clean TiN(100), reaction C4H4N* + H2 → pyrrole + H* at a full inhibitor layer of pyrrole (bound by pyrrole → C4H4N* + ½ H2; 3.9 per nm²), slab cell with a surface area of 1.78 nm²
functional: r2SCAN+rVV10
remark: this method missed its lab check on layers' densities and losses; a lower path may exist; includes a rearrangement of the surface
activation energy E$_{a}$ referenced to the adsorbed state: 0.89 eV